Sb-doped cubic SrTiO3 (Pm-3m) with 3.7% of the Ti sites substituted (6.2×10²⁰ cm⁻³), periodic array of neutral dopants, at the undoped r2SCAN lattice, site symmetry m-3m
functional: r2SCAN meta-GGA
remark: not checked against measurements; forms that distort the whole host were lower
avg. NN bond length at the Sb atom: 1.953 Å
Sb off-centering distance: 0.00 Å
mean NN distance dNN of the replaced atom (undoped host): 1.953 Å